4H-SiC (P6₃mc), Sb atom occupying a C lattice site (Sb_C), 4H polytype, C(h) site, q = +1, no phonon-carrier scattering, defect concentration 1×10²⁰ cm⁻³, directionally averaged by HSE06 (partly with r²SCAN force constants) + T-matrix and Boltzmann transport (remark: the same calculation in r2SCAN missed its lab check on dopants that give free carriers; the defect's scattering is probably a little low; from a small supercell, whose images affect the defect strongly) → lattice thermal conductivity κ_L at 300 K including only the force-constant perturbation of the defect 305 W/(m K)